Simulation summary

Within r²SCAN, a dilute As solute in Zr5C4 (R-3m) is found to have a heat of solution of As of -1.11 eV, a heat of solution of As at saturation of 1.85 eV and a change of volume by one atom of As of 11.3 Å³.

Arsenic dissolved at low concentration in hexagonal Ru7B3 (P63mc) was studied in r²SCAN, where its heat of solution of As equals 1.28 eV, its heat of solution of As at saturation equals 1.96 eV and its change of volume by one atom of As equals 1.6 Å³.

Within r²SCAN, arsenic dissolved at low concentration in orthorhombic V3GaC (Cmcm) is found to have a heat of solution of As of -1.37 eV, a heat of solution of As at saturation of 0.26 eV and a change of volume by one atom of As of -0.9 Å³.

Within r²SCAN, arsenic dissolved at low concentration in rhombohedral Hf3N (R-3c) is found to have a heat of solution of As of -0.45 eV, a heat of solution of As at saturation of 2.27 eV and a change of volume by one atom of As of 18.7 Å³.